Task: estimate the r2SCAN meta-GGA result for YbPd3B (Pm-3m).
Answer: lowest plasmon excitation energy 12.90 eV

Q: What does r2SCAN meta-GGA give for Hf$_{2}$PdH$_{2}$ (#139)?
A: The lowest plasmon excitation energy is 16.17 eV.

Task: estimate the r2SCAN meta-GGA result for Y$_{2}$ZnS (#63).
Answer: lowest plasmon excitation energy 13.48 eV

Task: estimate the r2SCAN meta-GGA result for pyrite cobalt disulfide.
Answer: lowest plasmon excitation energy 22.86 eV

Q: What does r2SCAN meta-GGA give for Cu$_{3}$SiO$_{4}$ (#121)?
A: The lowest plasmon excitation energy is 17.38 eV and the width of the hyperbolic region is 0.00 eV.

Task: estimate the r2SCAN meta-GGA result for Hf$_{5}$NiSn$_{3}$ (#193).
Answer: lowest plasmon excitation energy 16.11 eV and width of the hyperbolic region 0.00 eV

Task: estimate the r2SCAN meta-GGA result for Nb$_{6}$RuAu (#200).
Answer: lowest plasmon excitation energy 15.52 eV

Task: estimate the r2SCAN meta-GGA result for Cr3B4 (Immm).
Answer: lowest plasmon excitation energy 23.87 eV